formula  system  theory  remark  result
a-SiO2 with 4.1 Si-CH3 groups/nm²  etch step (*O)3Si(CH3) + HCl(g) → (*O)3SiCl + CH4(g) (HCl replacing CH3), at the Si that starts bonded to O at 1.62, O at 1.64, O at 1.67 and C at 1.85 Å, whose 1.85 Å bond breaks, 1.45 nm² cell  r2SCAN+rVV10  may include the release of crowding strain; one patch of a glass that a learned potential made; one site of one small amorphous model  zero-point correction to the reaction energy (from the separated reactants to the separated products) 0.07 eV
reaction N2H2⁺(g) → N2H(g) + H⁺(g)  parent molecule: diazene  ωB97M-V//ωB97X-D3(BJ)  not checked against measurements  dissociation energy at 0 K 6.56 eV